a-InGaZnO (In:Ga:Zn = 10:1:1), O atom (bonded to 3 In and 1 Ga; 3.67 Å from the defect) at interstitial H (charge -1; as a hydroxyl; nearest metals Ga at 2.4 Å, In at 2.4 Å, Zn at 2.6 Å, In at 2.8 Å and In at 3.1 Å)
functional: LAK on r2SCAN geometries
remark: such values missed their lab check; a learned potential made the glass; metals trap two of the electrons, and in HSE06 such forms are almost never as stable as charge +1; includes a lasting rearrangement of the glass
oxygen-17 quadrupolar coupling C_Q: -1.80 MHz

surface reaction IrHCl2* + H* ⟶ IrCl2* + H2* on the Ir(111) slab
functional: harmonic transition-state theory on RPBE//rev-vdW-DF2
remark: a bond is so stretched that an adsorbate may be little more than its pieces; only an estimate, as no saddle converged
log10 of the reverse rate constant in s⁻¹ at 300 °C, per site at unit coverages: 8.4